Task: estimate the Boltzmann equation in r2SCAN result for triclinic In4O12Sn3 (P-1).
Answer: ratio of coherence conductivity κ_c to total lattice thermal conductivity κ_L at 300 K (BTE with the r2SCAN functional) 18.35 %, κ_ph anisotropy ratio (max/min, 300 K, r2SCAN-BTE) 1.37, lowest directional κ_L at 300 K (r2SCAN) 3.45 W/mK, mean phonon Γ/ω at 300 K (r2SCAN BTE) 2.80 % and average lattice thermal conductivity at 300 K from the Boltzmann transport equation with r2SCAN 3.94 W/mK

Q: What does Boltzmann equation in r2SCAN give for tetragonal Ca2N2Zn (I4/mmm)?
A: The ratio of coherence conductivity κ_c to total lattice thermal conductivity κ_L at 300 K (BTE with the r2SCAN functional) is 1.71 %, the maximum-to-minimum directional phonon thermal conductivity ratio at 300 K from the r²SCAN functional is 1.4, the lowest directional κ_L at 300 K (r2SCAN) is 10.64 W/mK, the average frequency-normalised phonon broadening at 300 K at the r2SCAN level is 1.4 % and the average lattice thermal conductivity at 300 K from the Boltzmann transport equation with r2SCAN is 12.07 W/mK.